{"formula": "cubic TaAgCu2", "sg": "Fm-3m", "xc": "PET-MAD-S 1.6 (machine-learned potential)", "formation energy from the elements [eV per atom]": 0.21}
{"formula": "rhombohedral HfTeHBr", "sg": "R3m", "xc": "MACE-MPA-0+D3(BJ) (machine-learned potential)", "c44 [GPa]": 19.08, "Poisson's ratio (Voigt–Reuss–Hill average)": 0.258}
{"formula": "tetragonal ZrV5C6", "sg": "P4/mmm", "xc": "HSE06", "calculated E_gap [eV]": 0.00}
{"formula": "Ba2AuCuAl6", "sg": "R-3m", "xc": "PET-OMat-S (machine-learned potential)", "remark": "without LO-TO splitting", "maximum zone-center phonon frequency (no LO-TO splitting) [1/cm]": 466}